hexagonal cesium nickel tribromide (P6<sub>3</sub>/mmc)
functional: r2SCAN+U+rVV10
conduction-band density-of-states effective mass: 8.9 m₀
conduction band effective density of states N<sub>c</sub> at 300 K: 6.6e+20 cm^-3
energy of the next same-spin conduction band above the lowest conduction band: 0.00 eV
hole effective mass: 2.7 m₀
m<sub>dh</sub>*: 9.3 m₀
effective density of states in the valence band at 300 K: 7.1e+20 cm^-3

tetragonal Fr<sub>2</sub>HgF<sub>5</sub> (P4/mmm)
functional: r2SCAN
hole effective mass along the c axis: 0.47 m₀

monoclinic Hf<sub>7</sub>P<sub>4</sub> (C2/m)
functional: r2SCAN
distance between the nearest hafnium and phosphorus atoms: 2.56 Å

orthorhombic Sc<sub>2</sub>CoCuIn<sub>4</sub> (Amm2)
functional: r2SCAN
remark: metallic, and in good metals electrons carry most of the heat
bulk-to-shear modulus ratio: 2.21
speed of longitudinal sound waves: 4.33 km/s
shear-wave speed c<sub>s</sub>: 2.30 km/s
Debye-averaged speed of sound: 2.57 km/s
Debye temp.: 286 K
minimum lattice thermal conductivity: 0.69 W/m-K

trigonal Zr<sub>3</sub>NbAl<sub>2</sub> (P-3m1)
functional: r2SCAN
bulk modulus B: 118 GPa

orthorhombic La<sub>3</sub>Ni<sub>2</sub>Ge<sub>7</sub> (Cmmm)
functional: r2SCAN
plasma frequency: 3.31 eV
root mean square (RMS) electron velocity on the Fermi surface: 4.94 ×10⁵ m/s
ρλ: 24.5 ×10⁻¹⁶ Ω m²
smallest intraband plasma frequency: 2.23 eV
maximum Drude plasma frequency: 4.10 eV
ρλ product along the best axis: 16.3 ×10⁻¹⁶ Ω m²

ScZr2Pd9 (P4/mmm)
functional: r2SCAN
distance between the nearest zirconium and palladium atoms: 2.79 Å
d<sub>NN</sub>(Pd–Pd): 2.81 Å
distance between the nearest scandium and palladium atoms: 2.82 Å

ScCo2NiC (P4/mmm)
functional: r2SCAN
heat of formation: -0.20 eV per atom

tetragonal MgCdGe<sub>2</sub>As<sub>4</sub> (I-4)
functional: r2SCAN+rVV10 shifted to the HSE06 gap
RI (long-wavelength limit): 3.33
high-frequency relative permittivity: 11.1
index of refraction n for 589 nm light: 4.35
long-wavelength refractive-index anisotropy: 0.044
birefringence at a wavelength of 589 nm: 0.293
threshold energy for direct absorption of 1 per micrometer: 1.30 eV

monoclinic SrMoON<sub>2</sub> (P2<sub>1</sub>/c)
functional: r2SCAN shifted to the HSE06 gap
calculated onset energy in excess of the band gap E<sub>g</sub>: 0.28 eV
threshold energy for direct absorption of 10 per micrometer: 2.85 eV
direct optical absorption coefficient α at λ = 589 nm: 3.7 per μm
η<sub>max</sub> of an ideal 0.5 μm thick solar cell (direct transitions only): 25.3 %

tetragonal Ba<sub>4</sub>Hg<sub>3</sub>Tl (I4/mmm)
functional: r2SCAN
distance between the nearest barium and mercury atoms: 3.61 Å
distance between the nearest barium and thallium atoms: 3.64 Å

monoclinic BaW(PO<sub>4</sub>)<sub>2</sub> (C2/m)
functional: r2SCAN+U
conduction-band density-of-states effective mass: 13 m₀
conduction band effective density of states N<sub>c</sub> at 300 K: 1.1e+21 cm^-3
energy of the next same-spin conduction band above the lowest conduction band: 0.98 eV
hole effective mass: 8.8 m₀
m<sub>dh</sub>*: 6.6 m₀
effective density of states in the valence band at 300 K: 4.3e+20 cm^-3

cubic dysprosium monosulfide (Fm-3m)
functional: r2SCAN
heat of formation: -2.28 eV per atom

monoclinic CsThBS<sub>4</sub> (P2<sub>1</sub>/m)
functional: r2SCAN+rVV10
mean Bader basin volume V<sub>Bader</sub> of Cs: 36.5 Å^3
mean Bader basin volume V<sub>Bader</sub> of Th: 20.1 Å^3
mean Bader basin volume V<sub>Bader</sub> of B: 3.8 Å^3
mean Bader basin volume V<sub>Bader</sub> of S: 27.9 Å^3

Ni5P (C2/m)
functional: r2SCAN
atomic volume: 10.5 Å3/atom

CoPtGe2 (Pmc21)
functional: r2SCAN
mean imaginary part of the interband dielectric function from 800 to 2500 nm: 15

RbGaAs2O7 (P-1)
functional: r2SCAN
hole mass m<sub>h</sub> at 20 degrees from [011]: 5.8 m₀
m<sub>h</sub>* (21° from b): 6.1 m₀
hole mass 16° off the a-axis: 20 m₀

hexagonal Sc<sub>3</sub>Ru<sub>3</sub>Ge<sub>2</sub>Si (P-62m)
functional: r2SCAN
atomic volume: 15.7 Å3/atom

orthorhombic Rb<sub>5</sub>TaS<sub>4</sub>F<sub>2</sub> (Amm2)
functional: r2SCAN+rVV10 shifted to the HSE06 gap
RI (long-wavelength limit): 1.79
high-frequency relative permittivity: 3.21
index of refraction n for 589 nm light: 1.85
long-wavelength refractive-index anisotropy: 0.015
birefringence at a wavelength of 589 nm: 0.016
ν<sub>d</sub>: 17

triclinic Li<sub>2</sub>AgHgF<sub>8</sub> (P-1)
functional: r2SCAN
max. atomic-sphere spin moment m<sub>s</sub>: 0.31 μB

orthorhombic KCeZnTe<sub>3</sub> (Cmcm)
functional: HSE06
calculated min. direct gap: 2.31 eV

Sr3In2Ga9 (Immm)
functional: r2SCAN
d<sub>NN</sub>(Ga–Ga): 2.59 Å
distance between the nearest indium and gallium atoms: 2.83 Å
distance between the nearest strontium and gallium atoms: 3.29 Å

cubic Mn<sub>3</sub>Sn (Fm-3m)
functional: r2SCAN
remark: elastically unstable
elastic stiffness constant C<sub>11</sub>: 65.5 GPa
elastic stiffness constant C<sub>12</sub>: 80.9 GPa
elastic stiffness constant C<sub>44</sub>: 65.1 GPa

monoclinic K<sub>5</sub>CaTaP<sub>4</sub> (Cc)
functional: r2SCAN + spin-orbit coupling
E<sub>g</sub> (r2SCAN+SOC): 1.64 eV